Calculated properties

| crystal | symmetry | system | method | result |
|---|---|---|---|---|
| PdAuTeO<sub>6</sub> | C2/c | absolute temperature 600 K | r²SCAN | a-axis lattice thermal conductivity 6.1 W/mK; κ<sub>L</sub>,b 6.5 W/mK; LTC along the c-axis 2.7 W/mK |
| BaAs<sub>2</sub>O<sub>6</sub> | P-31m | absolute temperature 600 K | r²SCAN | cutoff frequency for 50% of the phonon heat transport in 100 nm grains 118 1/cm; cutoff frequency for 90% of the phonon heat transport in 100 nm grains 377 1/cm |
| BaZn<sub>2</sub> intermetallic | C2/c | - | r²SCAN | largest phonon frequency in the Brillouin zone 137 1/cm; arithmetic mean of the phonon frequencies 89 1/cm; Debye temperature from the first moment of the phonon density of states 171 K; largest gap in the vibrational density of states (VDOS) 0 1/cm; zero-point vibrational energy 16.6 meV per atom; gravimetric heat capacity at constant volume (298 K) 0.274 kJ/(kg K) |
| BaB<sub>4</sub>S<sub>7</sub> | Pmn2<sub>1</sub> | - | r²SCAN | average longitudinal optical (LO) phonon energy 29 meV |